Simulation summary

ωB97M-V//r2SCAN+rVV10 run on Cl-capped silicon (100)-(2×1) surface, one Cl on each atom of the dimers, reaction PH2(tBu) → PH(tBu)* + H* (opening one of the surface's Si-Si bonds; PH2(tBu) = (tert-butyl)phosphine), A = 1.18 nm² per cell (remark: r2SCAN+rVV10 missed its lab check on barriers) finished: ΔE‡ (from the adsorbed state) = 1.67 eV, ETS − E(separated reactants) = 1.34 eV
r2SCAN+rVV10 run on α-cristobalite SiO2(101) with 4.9 single silanols per nm², reaction O-H* + YCp3 → O-Y(C5H5)2* + CpH (first ligand exchange), 1.63 nm² cell (remark: this method missed its lab check on barriers) finished: transition-state energy relative to the adsorbed state = 0.67 eV, saddle-point energy relative to the separated reactants = -0.81 eV, reverse activation energy from the adsorbed products = 0.62 eV, overall kinetic barrier for reaction and desorption (largest cumulative climb between any state and a later one) = 0.78 eV
HSE06-D3(BJ)//r2SCAN+rVV10 run on Ge monolayer on Si(001)-(2×1), bare except at the reaction site, reaction SiHCl2* → SiCl2* + H* (decomposition of an adsorbed fragment; the group's H moves to a surface Ge atom that is two bonds from its site, and its Si atom bonds to a surface Ge atom that is three or more bonds from its site) at the two atoms of one dimer (Ge-SiHCl2 and Ge-H), A = 2.36 nm² per surface cell (remark: r2SCAN+rVV10 missed its lab check on barriers; a bare dimer is flat rather than buckled in some state; a lower path may exist; a spin crossing wasn't calculated; its electronic state is in doubt) finished: Ea = 1.68 eV, Ea,rev (from an intermediate) = 0.49 eV